{"compound": "cubic molybdenum nitride (MoN2)", "space_group": "Fd-3m", "method": "BLYP", "ΔEf [eV per atom]": -0.3}
{"compound": "tetragonal TiZrBi intermetallic", "space_group": "I4/mmm", "method": "WC", "ΔEf [eV per atom]": -0.2}
{"compound": "rhombohedral TlAg2PBr6", "space_group": "R-3", "method": "MACE-MPA-0 (machine-learned potential)", "ΔEf [eV per atom]": -0.5}
{"compound": "hexagonal TiNbAl intermetallic", "space_group": "P6_3/mmc", "method": "LDA", "ΔEf [eV per atom]": -0.3}
{"compound": "monoclinic barium tantalum niobium oxide (BaTaNbO6)", "space_group": "Cm", "method": "r2SCAN+D3(BJ)", "remark": "doubtful: it includes the strain energy of another functional's geometry", "ΔEf [eV per atom]": -3.2}
{"compound": "Zr2CTe", "space_group": "P63/mmc", "method": "r²SCAN", "ΔEf [eV per atom]": -1.1}
{"compound": "Hf2PtSSe5", "space_group": "P3m1", "method": "r²SCAN", "remark": "doubtful: it includes the strain energy of another functional's geometry", "ΔEf [eV per atom]": -1.2}
{"compound": "trigonal magnesium mercury oxide (Mg5HgO6)", "space_group": "P-3m1", "method": "rSCAN", "remark": "doubtful: it includes the strain energy of another functional's geometry", "ΔEf [eV per atom]": -2.5}
{"compound": "tetragonal NbIr2Ga intermetallic", "space_group": "I4/mmm", "method": "WC", "remark": "doubtful: it includes the strain energy of another functional's geometry", "ΔEf [eV per atom]": -0.5}
{"compound": "orthorhombic potassium barium bismuth oxide (KBa2BiO5)", "space_group": "Immm", "method": "MACE-MPA-0 (machine-learned potential)", "ΔEf [eV per atom]": -2.0}
{"compound": "Zn7SeS5Te", "space_group": "Cm", "method": "r2SCAN+D3(BJ)-ATM", "ΔEf [eV per atom]": -0.9}
{"compound": "monoclinic Ag2AuPt3Pd4La2", "space_group": "Pm", "method": "r²SCAN", "ΔEf [eV per atom]": -0.7}
{"compound": "Ti5Cu3", "space_group": "P4/mmm", "method": "MACE-MPA-0 (machine-learned potential)", "ΔEf [eV per atom]": -0.1}
{"compound": "orthorhombic AgCu3Al4 intermetallic", "space_group": "Cmmm", "method": "PBEsol", "ΔEf [eV per atom]": -0.1}
{"compound": "trigonal sodium lithium magnesium sulfide (NaLiMgS2)", "space_group": "P3m1", "method": "PET-OMat-S (machine-learned potential)", "ΔEf [eV per atom]": -1.3}
{"compound": "ZnAlB4", "space_group": "P6/mmm", "method": "TM", "ΔEf [eV per atom]": 0.0}